{"formula": "orthorhombic Ca5GeP2", "sg": "#62", "xc": "r2SCAN meta-GGA", "mass per unit volume [g/cm³]": 2.64, "ΔE vs. competing phases [meV atom⁻¹]": 50, "crystal binding energy relative to isolated atoms [eV/atom]": 3.69}